compound	symmetry	system	method	remark	result
C9H3Cl2NO2S	C2/c	at 4.5 GPa	r2SCAN+D4	-	conduction-band effective mass 3.19 m₀
Ga6N2P3As	P3m1	-	MACE-MPA-0 (machine-learned potential)	-	c44 31.66 GPa; Hill-averaged Poisson ratio 0.303; estimated Vickers hardness (empirical correlation) 5.418 GPa; longitudinal wave speed cL in a polycrystal 5.201 km/s; transverse sound velocity vt of the polycrystalline aggregate 2.763 km/s; elastic Debye temperature θD 350.2 K
monoclinic Pb5Se3Te2	C2/m	at 1.5 GPa	vdW-DF-C09	-	V/N 30.1 Å^3/atom
delta-SnAu	P6_3/mmc	-2% biaxial strain in the (0001) plane	DFT-r2SCAN	doubtful	energy relative to the unstrained structure 9.533 meV atom⁻¹
Y3Co2Sn3	C2/m	-	DFT-r2SCAN	-	V/N 22.3 Å^3/atom
tetragonal Al4Fe3	I4/mmm	-	AM05	-	net magnetization 0.51 μ_B/atom
Y3CuAg2Sn3	P-62m	-	DFT-PBEsol	-	ΔEf -0.57 eV/atom
half-Heusler TiPtGe	F-43m	-	DFT-HSE06	-	V/N 17.4 Å^3/atom